Computed values

- reduced-density amorphous InGaZnO<sub>4</sub> (ρ = 5.24 g cm⁻³), Zn atom (bonded to 4 O; 3.19 Å from the defect) at interstitial H (charge -1; as H on metal; nearest metals In at 1.8 Å, In at 2.8 Å, Ga at 3.0 Å, Zn at 3.2 Å and In at 3.3 Å): HSE06 on r²SCAN geometries (remark: such values missed their lab check; a learned potential made the glass; usually not the lowest form at this charge; includes a lasting rearrangement of the glass) electric quadrupole interaction constant C_Q(⁶⁷Zn) 31.4 MHz
- a-InGaZnO (In:Ga:Zn = 1:1:4), Zn atom (bonded to 4 O; 3.93 Å from the defect) at interstitial H (charge -1; as H on metal; nearest metals Ga at 1.6 Å, Zn at 2.6 Å, Zn at 2.9 Å, Zn at 3.0 Å and Zn at 3.0 Å): LAK on r²SCAN geometries (remark: such values missed their lab check; a learned potential made the glass; usually not the lowest form at this charge) electric quadrupole interaction constant C_Q(⁶⁷Zn) 20.4 MHz
- a-InGaZnO (In:Ga:Zn = 1:1:2), Zn atom (bonded to 4 O; 3.69 Å from the defect) at interstitial H (charge -1; as a hydroxyl; nearest metals Zn at 2.3 Å, Zn at 2.4 Å, In at 2.5 Å, Zn at 2.8 Å and Zn at 3.1 Å): LAK on r²SCAN geometries (remark: such values missed their lab check; a learned potential made the glass; metals trap two of the electrons, and in HSE06 such forms are almost never as stable as charge +1) electric quadrupole interaction constant C_Q(⁶⁷Zn) 13.8 MHz
- amorphous oxide of In and Zn in the atomic ratio 1:3, Zn atom (bonded to 4 O at 1.97 to 2.03 Å), defect-free, quenched sample 1: r²SCAN with semicore states (remark: such values missed their lab check; a learned potential made the glass; the sign means little, as η is near 1) electric quadrupole interaction constant C_Q(⁶⁷Zn) 16.3 MHz
- amorphous In-Ga-Zn oxide (In:Ga:Zn = 3:1:1), Zn atom (neighbours O at 1.95, 1.99 and 2.03 Å; H at 1.63 Å; nearest metal Zn at 2.79 Å; 1.63 Å from the defect) at interstitial H (charge -1; as H on metal; nearest metals Zn at 1.6 Å, Zn at 1.7 Å, In at 2.6 Å, In at 2.7 Å and In at 3.5 Å): LAK on r²SCAN geometries (remark: such values missed their lab check; a learned potential made the glass; usually not the lowest form at this charge; includes a lasting rearrangement of the glass; the sign means little, as η is near 1) electric quadrupole interaction constant C_Q(⁶⁷Zn) 13.6 MHz, electric-field-gradient (EFG) asymmetry η 0.89